Calculated properties

Formula; System; Theory; Remark; Result
Al(CH3)3 adsorbed on Al-terminated θ-CuAl2(001) precovered with 1.6 acac per nm²; 1.83 nm² cell, acac: acetylacetonate; r²SCAN+rVV10//rev-vdW-DF2; "the same calculation in rev-vdW-DF2 missed its lab check on clean surfaces; the surface itself rearranges"; adsorption energy ΔE_ads (exothermic negative) -1.13 eV
SiMe2(NMe2)2 adsorbed on Si0.5Ge0.5(100)-(2×1), with one Cl on each dimer atom; coverage 0.82 per nm², intact; r²SCAN+rVV10; "not checked against measurements; the gap nearly closes, so it's sensitive to the cell and method; one random arrangement of the alloy"; adsorbate binding energy E_b (more negative = stronger binding) -0.48 eV
N2 adsorbate on Ni-terminated δ-Ni2Si(100) (lattice axes b < a < c); -; r²SCAN+rVV10//rev-vdW-DF2; the same calculation in rev-vdW-DF2 missed its lab check; "adsorption energy ΔE_ads (exothermic negative) -1.02 eV; formation energy w.r.t. NH3(g) + H2(g) 0.97 eV"
CH3C(O)NCH2 adsorbed on the Rh(111) surface; -; rev-vdW-DF2; this method missed its lab check; "adsorption energy ΔE_ads (exothermic negative) -2.47 eV; energy of formation from CH4(g), NH3(g), H2O(g) and H2(g) 2.48 eV"
HNMe2 adsorbed on bare bixbyite Y2O3(111); adsorbed without dissociation, 0.52/nm²; rev-vdW-DF2//r²SCAN+rVV10; -; adsorbate binding energy E_b (more negative = stronger binding) -1.13 eV
MoCl5 on hydroxylated monoclinic ZrO2(-111) with 4.5 bridging OH per nm²; adsorbed without dissociation, 0.75/nm²; r²SCAN+rVV10; "not checked against measurements; a bond of the surface opens"; adsorbate binding energy E_b (more negative = stronger binding) -3.28 eV
SiH3(NiPr2) adsorbed on the fluorinated α-Al2O3(0001) surface with a bridging F density of 15.3 nm⁻²; adsorbed without dissociation, 0.73/nm²; r²SCAN+rVV10; not checked against measurements; adsorbate binding energy E_b (more negative = stronger binding) -0.45 eV
SiCl2I2 on the Si-terminated (10-12) surface of NbSi2; -; rev-vdW-DF2; this method missed its lab check; "adsorption energy ΔE_ads (exothermic negative) -0.69 eV; energy of formation from HCl(g), SiH4(g), HI(g) and H2(g) -3.56 eV"
GeH4 on am-SiO2 with a surface Si-CH3 concentration of 4.1×10¹⁴ cm⁻²; adsorbed without dissociation, 0.69/nm²; HSE06-D3//r²SCAN+rVV10; "not checked against measurements; one small patch, and a learned potential made the glass"; adsorbate binding energy E_b (more negative = stronger binding) -0.41 eV
CHF3 on pristine cubic (bixbyite) In2O3(111); adsorbed without dissociation, 0.56/nm²; ωB97M-V//r²SCAN+rVV10; not checked against measurements; adsorbate binding energy E_b (more negative = stronger binding) -0.63 eV
hexafluoroacetylacetone (enol) adsorbed on 4H-SiC(0001), with one H on each top Si atom; coverage 1.02 per nm², intact; r²SCAN+rVV10; not checked against measurements; adsorbate binding energy E_b (more negative = stronger binding) -0.44 eV
SiMe2(NMe2)2 adsorbed on β-Si3N4(0001) with 6.0 OH and 6.0 NH per nm²; coverage 0.67 per nm², intact; r²SCAN+rVV10; "not checked against measurements; the surface is metastable, as it has a lower form"; adsorbate binding energy E_b (more negative = stronger binding) -0.99 eV
CH3I on the Al-terminated (110) surface of Al3Ti; -; RPBE//rev-vdW-DF2; the same calculation in rev-vdW-DF2 missed its lab check; "adsorption energy ΔE_ads (exothermic negative) -0.01 eV; ΔE_f (vs. CH4(g), HI(g), H2(g)) 0.72 eV"
MoO2Cl2 adsorbed on Ge(100)-(2×1), with one OH and one H on each dimer, and every OH on the same side of the row; coverage 0.78 per nm², intact; HSE06-D3//r²SCAN+rVV10; not checked against measurements; adsorbate binding energy E_b (more negative = stronger binding) -1.27 eV
Mo(CH2CHCH2)Cp(CO)2 adsorbed on Mo(110) precovered with 4.6 O per nm²; A = 1.75 nm²; RPBE//rev-vdW-DF2; the same calculation in rev-vdW-DF2 missed its lab check on clean surfaces; adsorption energy ΔE_ads (exothermic negative) -1.58 eV
GaMe3 adsorbed on bare β-Mo2N(001); adsorbed without dissociation, 0.69/nm²; r²SCAN+rVV10; "this method missed its lab check; the surface is metastable, as it has a lower form"; adsorbate binding energy E_b (more negative = stronger binding) -2.41 eV
SiF2 adsorbed on Si-terminated C49-TiSi2(021) (axes a < c < b); -; optB88-vdW//rev-vdW-DF2; the same calculation in rev-vdW-DF2 missed its lab check; "adsorption energy ΔE_ads (exothermic negative) -1.86 eV; ΔE_f (vs. HF(g), SiH4(g), H2(g)) -3.05 eV"
EtOH adsorbed on hydroxylated monoclinic HfO2(001), with 7.6 bridging OH per nm²; coverage 0.95 per nm², intact; rev-vdW-DF2//r²SCAN+rVV10; not checked against measurements; adsorbate binding energy E_b (more negative = stronger binding) -1.04 eV
AlCpCl2 adsorbed on Al/Co-terminated CoAl(110); -; rev-vdW-DF2; this method missed its lab check; "adsorption energy ΔE_ads (exothermic negative) -3.20 eV; ΔE_form (ref. Al(s), CH4(g), HCl(g), H2(g)) 0.45 eV"
SiHCl3 on the silicon-terminated PtSi(011) surface, Miller index referred to axes b < a < c; -; rev-vdW-DF2; this method missed its lab check; "adsorption energy ΔE_ads (exothermic negative) -0.37 eV; ΔE_f (vs. HCl(g), SiH4(g), H2(g)) -2.79 eV"
SiCl3N(CH3)2 on the silicon-terminated IrSi(011) surface, Miller index referred to axes b < a < c; -; RPBE//rev-vdW-DF2; the same calculation in rev-vdW-DF2 missed its lab check; "adsorption energy ΔE_ads (exothermic negative) 0.32 eV; formation energy, gas references CH4, NH3, SiH4, HCl and H2 0.13 eV"
Br2(ads) on freestanding ML-MoS2; adsorbed without dissociation, 0.72/nm²; ωB97M-V//r²SCAN+rVV10; not checked against measurements; adsorbate binding energy E_b (more negative = stronger binding) -0.20 eV
NH2CH2CH2NH2 adsorbed on Al/Ni-terminated NiAl(110); -; rev-vdW-DF2; this method missed its lab check; "adsorption energy ΔE_ads (exothermic negative) -1.54 eV; ΔE_f (vs. NH3(g), CH4(g), H2(g)) 0.88 eV"
trisilylamine adsorbed on hydroxylated anatase TiO2(001), with 4.7 terminal OH per nm²; coverage 0.78 per nm², intact; RPBE-D3//r²SCAN+rVV10; "not checked against measurements; the real surface's reconstruction is left out"; adsorbate binding energy E_b (more negative = stronger binding) -0.35 eV
Si2H6 on an initially clean (010) face of NiSi, orthorhombic Pnma cell, shortest axis b; adsorbed without dissociation, 0.89/nm²; RPBE; "not checked against measurements; the thin slab distorts; the surface is metastable, as it has a lower form; at best metastable, as a reacted form is lower in r2SCAN+rVV10"; adsorbate binding energy E_b (more negative = stronger binding) -0.70 eV
InMe3 adsorbed on GaN(0001), with OH on three in four of the top Ga atoms and H2O on the rest; coverage 0.95 per nm², intact; r²SCAN+rVV10; "not checked against measurements; the slab has an unscreened polarization field; the surface is metastable, as it has a lower form; a bond of the surface opens"; adsorbate binding energy E_b (more negative = stronger binding) -0.95 eV
AlCpI2 adsorbed on Al-terminated Al3Ta(110); -; optB88-vdW//rev-vdW-DF2; the same calculation in rev-vdW-DF2 missed its lab check; "adsorption energy ΔE_ads (exothermic negative) -2.59 eV; ΔE_form (ref. Al(s), CH4(g), HI(g), H2(g)) 1.09 eV"
SiH3N(CH3)2 adsorbed on the Si-terminated (112) surface of tetragonal MoSi2; -; RPBE//rev-vdW-DF2; the same calculation in rev-vdW-DF2 missed its lab check; "adsorption energy ΔE_ads (exothermic negative) -0.22 eV; energy of formation from CH4(g), NH3(g), SiH4(g) and H2(g) 1.91 eV"
BH2OC(CH3)(CHC(CH3)(O)) adsorbed on the Ir (211) facet; -; r²SCAN+rVV10//rev-vdW-DF2; "the same calculation in rev-vdW-DF2 missed its lab check; a bond is so stretched that an adsorbate may be little more than its pieces; some starts fell apart, so it may be short-lived"; "adsorption energy ΔE_ads (exothermic negative) -3.25 eV; energy of formation from BH3(g), H2O(g), CH4(g) and H2(g) 1.00 eV"
NH2(ads) on freestanding ML-WS2; adsorbed without dissociation, 0.72/nm²; r²SCAN+rVV10; not checked against measurements; adsorbate binding energy E_b (more negative = stronger binding) -0.18 eV
AlH3(N(CH3)3) adsorbed on Al-terminated RuAl(100) precovered with 16.7 O per nm²; A = 1.07 nm²; RPBE//rev-vdW-DF2; "the same calculation in rev-vdW-DF2 missed its lab check on clean surfaces; the surface itself rearranges; the layer rearranges into a lower form than its reference; an adsorbed state may be short-lived; it may split as it lands; the layer has a lower arrangement that the search missed"; adsorption energy ΔE_ads (exothermic negative) 0.14 eV
H2O2 on the 2×1 Si(100) surface, each dimer half NH2- and half H-terminated, with the NH2 ends all on one side of the row; adsorbed without dissociation, 0.85/nm²; ωB97M-V//r²SCAN+rVV10; "not checked against measurements; at best metastable, as a reacted form is lower in r2SCAN+rVV10"; adsorbate binding energy E_b (more negative = stronger binding) -0.62 eV